| Crystal | Space group | Theory | Result |
|---|---|---|---|
| ordered Zr$_{0.5}$Ti$_{0.5}$Nb$_{2}$ | P2/m, no. 10 | DFT (r2SCAN) | average QTAIM charge of Zr 0.73 e; average QTAIM charge of Ti 0.85 e; average QTAIM charge of Nb -0.40 e |
| SrFeAlO4 | I-4 | r²SCAN+U | average QTAIM charge of Sr 1.65 e; average QTAIM charge of Fe 1.76 e; average QTAIM charge of Al 2.56 e; average QTAIM charge of O -1.49 e |
| Ba6PSe2I3 | C2/m | r²SCAN+rVV10 | average QTAIM charge of Ba 1.30 e; average QTAIM charge of P -2.00 e; average QTAIM charge of Se -1.53 e; average QTAIM charge of I -0.90 e |
| CrInTl$_{2}$Cl$_{6}$ | R$\bar{3}$, no. 148 | r²SCAN+U+rVV10 | average QTAIM charge of Tl 0.77 e; average QTAIM charge of In 0.86 e; average QTAIM charge of Cr 1.64 e; average QTAIM charge of Cl -0.67 e |
| Pd$_{12}$MnZr$_{3}$ | P4/mmm, no. 123 | DFT (r2SCAN) | average QTAIM charge of Zr 1.81 e; average QTAIM charge of Mn 0.93 e; average QTAIM charge of Pd -0.53 e |
| HfCuSr$_{2}$S$_{5}$ | Cmc2$_{1}$, no. 36 | DFT (r2SCAN) | average QTAIM charge of Sr 1.54 e; average QTAIM charge of Cu 0.59 e; average QTAIM charge of Hf 2.26 e; average QTAIM charge of S -1.19 e |
| PdPtCuAl | F-43m | DFT (r2SCAN) | average QTAIM charge of Pd -0.77 e; average QTAIM charge of Pt -1.57 e; average QTAIM charge of Cu 0.28 e; average QTAIM charge of Al 2.06 e |
| BaAu2F8 | I422 | DFT (r2SCAN) | average QTAIM charge of Ba 1.78 e; average QTAIM charge of Au 1.56 e; average QTAIM charge of F -0.61 e |
| VRbFr$_{2}$F$_{6}$ | R$\bar{3}$m, no. 166 | r²SCAN+U | average QTAIM charge of Fr 0.94 e; average QTAIM charge of Rb 0.90 e; average QTAIM charge of V 2.11 e; average QTAIM charge of F -0.81 e |
| VNb$_{3}$Ta | C2/m, no. 12 | DFT (r2SCAN) | average QTAIM charge of Ta -0.14 e; average QTAIM charge of Nb -0.02 e; average QTAIM charge of V 0.19 e |
| CoPt3Cu2 | Cmmm | DFT (r2SCAN) | average QTAIM charge of Co 0.67 e; average QTAIM charge of Pt -0.48 e; average QTAIM charge of Cu 0.38 e |
| MnFrCl$_{3}$ | P6$_{3}$/mmc, no. 194 | r²SCAN+U+rVV10 | average QTAIM charge of Fr 0.89 e; average QTAIM charge of Mn 1.43 e; average QTAIM charge of Cl -0.77 e |
| NaCs$_{5}$Br$_{6}$ | C2/m, no. 12 | r²SCAN+rVV10 | average QTAIM charge of Cs 0.83 e; average QTAIM charge of Na 0.90 e; average QTAIM charge of Br -0.84 e |
| YHCl2 | P63/mmc | r²SCAN+rVV10 | average QTAIM charge of Y 2.07 e; average QTAIM charge of H -0.63 e; average QTAIM charge of Cl -0.72 e |
| MoGaF$_{6}$ | R$\bar{3}$, no. 148 | r²SCAN+U | average QTAIM charge of Ga 2.24 e; average QTAIM charge of Mo 2.24 e; average QTAIM charge of F -0.75 e |
| Sc2Ru3Ga3 | Pmmm | DFT (r2SCAN) | average QTAIM charge of Sc 1.49 e; average QTAIM charge of Ru -0.96 e; average QTAIM charge of Ga -0.04 e |